{"compound": "TaS2", "system": "Bi substituting for S in a sheet, 1 in 24", "method": "HSE06 hybrid DFT", "remark": "doubtful: the cells may differ in a second way, such as a distortion that only some of them made, so their differences needn't come from the stated change", "work function [eV]": 5.20}
{"compound": "VSe2", "space_group": "P63/mmc, No. 194", "method": "r²SCAN+D3(BJ)", "average volume per atom [A^3/atom]": 20.3}
{"compound": "(100)-oriented NbMoO4 surface", "space_group": "I-4m2, No. 119", "system": "7.9 Å thick film", "method": "HSE06 hybrid DFT", "electronic density of states near the Fermi level (within about 0.2 eV) [states/eV per atom]": 0.170}
{"compound": "(10-10)-oriented Pt3B2 surface", "space_group": "R-3c, No. 167", "system": "5.1 Å thick film", "method": "r²SCAN+SOC", "surface energy per unit area [J/m^2]": 1.35}
{"compound": "SnS", "space_group": "Cmc21, No. 36", "system": "freestanding sheet, 1-layer", "observed": "SnS (Pnma): ionisation energy 4.71 eV (single crystal, 300 K, XPS)", "method": "r²SCAN+rVV10", "VBM depth below vacuum [eV]": 4.94}
{"compound": "Zr2TiPtS8", "space_group": "P2/m", "method": "MS-PBEl", "calculated band gap [eV]": 0.78}
{"compound": "CrP2", "system": "(100)-cut slab, approximately 7 Å thick, with W on the outermost Cr sites", "method": "DFT-LDA", "work function [eV]": 4.80}
{"compound": "(100)-oriented LaNi9In2 surface", "space_group": "P4/mbm, No. 127", "system": "8.2 Å thick film", "method": "HSE06 hybrid DFT", "remark": "doubtful: it includes the strain energy of another functional's geometry", "surface energy per unit area [J/m^2]": 1.38}
{"compound": "(110)-oriented ScHfCu surface", "space_group": "I4mm, No. 107", "system": "8.9 Å thick film", "method": "HSE06 hybrid DFT", "calculated band gap [eV]": 0.00}
{"compound": "ZrNiSi2", "space_group": "Cmcm, No. 63", "method": "DFT (PBEsol)", "formation energy from the elements [eV per atom]": -0.84}
{"compound": "SrCaPtAl", "space_group": "R3m, No. 160", "method": "DFT (PBEsol)", "electronic density of states near the Fermi level (within about 0.4 eV) [states/eV per atom]": 0.777}
{"compound": "Hf3Pd4Ge2Si2", "space_group": "C2/m, No. 12", "system": "tantalum-on-hafnium substitution (Ta_Hf) (13-fold site), 1/9 substitution", "method": "HSE06 hybrid DFT", "substitution energy [eV]": 1.68}
{"compound": "Sr4Mg3Al", "space_group": "P4/mmm, No. 123", "system": "neutral magnesium vacancy (V_Mg) (14-fold site), 32-atom host supercell", "method": "BEEF-vdW", "electronic density of states near the Fermi level (within about 0.4 eV) [states/eV per atom]": 0.824}
{"compound": "(100)-oriented Y2Rh2Au surface", "space_group": "P4/mbm, No. 127", "system": "3.6 Å thick film", "method": "HSE06 hybrid DFT", "remark": "doubtful: it includes the strain energy of another functional's geometry", "surface energy per unit area [J/m^2]": 1.33}
{"compound": "Y3Ru2Ni", "space_group": "P4/mmm, No. 123", "method": "DFT (PBEsol)", "lowest optical phonon frequency at Γ (imaginary shown as negative) [1/cm]": 66.26}
{"compound": "Ni7B3", "space_group": "P63mc", "system": "neutral B vacancy, 40-atom cell, Ni-rich", "method": "HSE06 hybrid DFT", "remark": "doubtful: it includes the strain energy of another functional's geometry", "formation enthalpy [eV]": 0.93}
{"compound": "SrPb3Ti4O12", "space_group": "Amm2, No. 38", "system": "neutral native oxygen interstitial (O_i), 40-atom host supercell, chemical potentials taken from the elemental phases", "method": "DFT (PBEsol)", "formation enthalpy [eV]": 1.43}
{"compound": "FeSi-type RuSi", "space_group": "P213, No. 198", "system": "molybdenum-on-silicon substitution (Mo_Si), 1/16 substitution", "method": "r²SCAN+D3(BJ)-ATM+SOC", "remark": "doubtful: it includes the strain energy of another functional's geometry", "substitution energy [eV]": 2.33}
{"compound": "ZrMn2Pd9", "space_group": "P4/mmm, No. 123", "system": "cadmium-on-palladium substitution (Cd_Pd) (site 4 of 4), 1/18 substitution", "method": "PET-OMat-S (machine-learned potential)", "substitution energy [eV]": 0.11}
{"compound": "Ba3Mo2O9", "space_group": "R-3c, No. 167", "method": "DFT (PBEsol)", "effective mass of electrons [m₀]": 2.90}
{"compound": "TiMo3Ge7Si", "space_group": "Pm, No. 6", "system": "neutral germanium vacancy (V_Ge) (next to 2 Ge, 2 Mo and 2 Ti), 24-atom host supercell", "method": "HSE06 hybrid DFT", "electronic density of states near the Fermi level (within about 0.4 eV) [states/eV per atom]": 0.354}
{"compound": "WNbSi2P2", "space_group": "P4mm, No. 99", "method": "TASK", "electronic density of states near the Fermi level (within about 0.4 eV) [states/eV per atom]": 0.264}
{"compound": "Ti4CuAl", "space_group": "P4/mmm, No. 123", "system": "neutral titanium vacancy (V_Ti) (next to 4 Al and 8 Ti), 24-atom host supercell", "method": "r2SCAN meta-GGA", "mean outward relaxation of the nearest neighbours around the defect [angstrom]": -0.043, "largest atomic shift in the host crystal [angstrom]": 0.101}
{"compound": "(010)-oriented CsK2Br3 surface", "space_group": "Immm, No. 71", "system": "6.9 Å thick film", "method": "r²SCAN+D4", "surface energy per unit area [J/m^2]": 0.12}
{"compound": "La2RhCo3As4", "space_group": "C222, No. 21", "system": "bismuth-on-arsenic substitution (Bi_As) (site 1 of 3), 1/12 substitution", "method": "AM05", "electronic density of states near the Fermi level (within about 0.4 eV) [states/eV per atom]": 0.693, "spin polarisation near the Fermi level [%]": -0.78, "total magnetic moment per cell [Bohr magnetons]": 3.293, "largest local magnetic moment (spin contribution) [Bohr magnetons]": 0.963}
{"compound": "BaAu3Si", "space_group": "C2/m", "system": "neutral Au vacancy (8-fold site), 30-atom cell", "method": "r2SCAN meta-GGA", "electronic density of states near the Fermi level (within about 0.4 eV) [states/eV per atom]": 0.350}
{"compound": "Hg2STe", "space_group": "P-4m2", "system": "Cl substituting for Te, 1 in 8", "method": "HSE06 hybrid DFT", "remark": "doubtful: it includes the strain energy of another functional's geometry", "substitution energy [eV]": -0.13}
{"compound": "Se2Cl", "space_group": "C2/m, No. 12", "system": "antimony-on-selenium substitution (Sb_Se) (3-fold site), 1/24 substitution", "method": "HSE06+D3(BJ)", "calculated maximum bandgap in the neighbourhood of the Fermi energy [eV]": 1.015, "calculated energy separation between the highest filled and lowest empty states [eV]": 0.000}
{"compound": "SrPd4Ag", "space_group": "F-43m, No. 216", "method": "MACE-MPA-0 (machine-learned potential)", "G_VRH [GPa]": 30.06, "E_VRH [GPa]": 80.41, "elastic tensor component C11 [GPa]": 114.3, "elastic tensor component C12 [GPa]": 66.35, "elastic tensor component C44 [GPa]": 34.97, "polycrystalline Poisson's ratio ν (Hill average)": 0.337}
{"compound": "CaCo2SiGe", "space_group": "I4mm", "system": "neutral N interstitial, 25-atom cell, from the pure elements", "method": "mBEEF", "remark": "doubtful: it includes the strain energy of another functional's geometry", "formation enthalpy [eV]": -0.28}
{"compound": "ZrSn4S10", "space_group": "C2/m, No. 12", "system": "freestanding sheet, 2-layer-thick film", "method": "EV93", "directionally averaged hole effective mass (harmonic mean) [m₀]": 0.445}
{"compound": "LaAuAl", "space_group": "Imm2, No. 44", "method": "DFT (PBEsol)", "average volume per atom [A^3/atom]": 22.7}